First-principles data

| Formula | Case | Functional | Remark | min(a_pc, b_pc, c_pc) [Å] | Pseudocubic lattice parameter b_pc, with a_pc ≤ b_pc ≤ c_pc [Å] | Longest pseudocubic lattice parameter [Å] |
|---|---|---|---|---|---|---|
| monoclinic (P21/c) ZrO2 with Y on 6.25% of the cation sites and Cl on 3.12% of the anion sites | stress-free, one quasi-random Zr30Y2O62Cl2 cell | DFT-LDA | not checked against measurements | 5.108 | 5.219 | 5.248 |
| polar o-HfO2 co-doped on the cation sublattice with Y (6.25%) and Ta (6.25%) | epitaxial constraint: polar phase (001), biaxial strain +2%, orientation of lowest energy for this phase, 1 SQS, Hf28Y2Ta2O64 | r2SCAN+rVV10 | not checked against measurements | 4.972 | 5.131 | 5.343 |
| t-phase ZrO2 (space group P42/nmc) with 12.5 cation% Sc and 6.25 cation% W | fully relaxed, single Zr26Sc4W2O64 SQS | DFT-LDA | not checked against measurements | 5.020 | 5.041 | 5.110 |
| antipolar o-Hf0.75Zr0.25O2 (Pbca) with 12.5% Y cation substitution compensated by 3.12% vacancies on the O sublattice | fully relaxed, single Hf21Zr7Y4O62 SQS | DFT (PBEsol) | - | 5.047 | 5.110 | 5.244 |
| antipolar o-HfO2 (Pbca) with 6.25% Mg cation substitution compensated by 3.12% vacancies on the O sublattice | epitaxial constraint: polar phase (111), biaxial strain -2%, orientation of lowest energy for this phase, 1 SQS, Hf30Mg2O62 | DFT (r2SCAN) | not checked against measurements | 4.988 | 5.054 | 5.169 |
| monoclinic (P21/c) HfO2 with Ba on 3.12% of the cation sites and W on 3.12% of the cation sites | stress-free, one quasi-random Hf30BaWO64 cell | DFT (PBEsol) | not checked against measurements | 5.120 | 5.198 | 5.266 |
| t-phase ZrO2 (P42/nmc) with 12.5% Sc (cation-site basis) and 3.12% compensating O vacancies (O-site basis) | epitaxial constraint: polar phase (111), biaxial strain +2%, orientation of lowest energy for this phase, 1 SQS, Zr28Sc4O62 | DFT (r2SCAN) | not checked against measurements; the tetragonal cell is distorted, and is tetragonal only on average | 5.113 | 5.138 | 5.228 |
| antipolar orthorhombic Hf0.5Zr0.5O2 (space group Pbca) with an anion-site N fraction of 3.12% and a compensating O-site vacancy fraction of 1.56% | epitaxial constraint: polar phase (001), biaxial strain 0%, orientation of lowest energy for this phase, 1 SQS, Hf16Zr16O61N2 | r2SCAN+rVV10 | not checked against measurements | 5.042 | 5.074 | 5.247 |